DFT results

In4GaAs4Sb [Imm2], (100) surface, 8.6 Å film by r²SCAN -> average nearest-neighbor distance 2.599 Å, geometric slab thickness excluding atomic radii 7.275 Å, shortest interatomic distance 2.435 Å
In2PAs [Pmc21], (010) surface, 7.3 Å film by HSE -> average nearest-neighbor distance 2.570 Å, geometric slab thickness excluding atomic radii 5.511 Å, shortest interatomic distance 2.543 Å